Calculations on magnesium gold germanide (MgAu$_{8}$Ge$_{2}$) (C2/m) with r2SCAN yield an electric field gradient (EFG) V$_{zz}$ at magnesium nuclei of -0.25 ×10²¹ V/m², an asymmetry parameter of the electric field gradient at Mg of 0.66, a Mg quadrupolar coupling magnitude of 1.19 MHz, a position of the highest-frequency peak in the magnesium NQR spectrum of 0.334 MHz, an electric field gradient (EFG) V$_{zz}$ at germanium nuclei of 5.33 ×10²¹ V/m² and an asymmetry parameter of the electric field gradient at Ge of 0.01.

Calculations on SrRuGa$_{6}$ intermetallic (P4/mmm) with r2SCAN yield an interband contribution to ε$_{2}$ at 3 eV of 14 and an interband contribution to ε$_{2}$ at 5 eV of 8.1.

With r2SCAN+rVV10, we obtain for C13H18O2 (P-1) a C24 of -1.7 GPa, a C25 of 0.0 GPa, a C26 of 0.5 GPa, a C34 of -3.3 GPa, a C35 of 0.6 GPa and a C36 of -1.2 GPa.

Calculations on MnIn(BF$_{4}$)F$_{2}$ (C2) with r2SCAN+U yield a C46 of 3.0 GPa.